Simulation summary

| Crystal | Space group | Theory | Result |
|---|---|---|---|
| Pb2NiPuO8 | No. 65 | r2SCAN+U | Pu 6d PDOS per atom integrated over occupied states 1.5; occupied Pu 6d band centre relative to the VBM -3.54 eV; Pu 5f PDOS per atom integrated over occupied states 4.7; occupied Pu 5f band centre relative to the VBM -1.82 eV; O 2p PDOS per atom integrated over occupied states 4.7; occupied O 2p band centre relative to the VBM -2.39 eV |
| BaScMgBi2 | I-4m2 | r2SCAN+rVV10 | Bi 6p PDOS per atom integrated over occupied states 4.4; occupied Bi 6p band centre relative to EF -2.93 eV |
| CeAgCl6 | No. 12 | r2SCAN+rVV10 | Ag 4d PDOS per atom integrated over occupied states 9.5; occupied Ag 4d band centre relative to the VBM -3.40 eV; Ce 5d PDOS per atom integrated over occupied states 2.0; Ce 4f PDOS per atom integrated over occupied states 1.0; occupied Ce 4f band centre relative to the VBM -1.28 eV; Cl 3p PDOS per atom integrated over occupied states 5.3 |
| CaMgAuGa | No. 38 | r2SCAN meta-GGA | Au 5d PDOS per atom integrated over occupied states 9.7; occupied Au 5d band centre relative to EF -5.26 eV; Ga 4s PDOS per atom integrated over occupied states 1.5; occupied Ga 4s band centre relative to EF -6.07 eV; Ga 4p PDOS per atom integrated over occupied states 3.0; occupied Ga 4p band centre relative to EF -2.43 eV |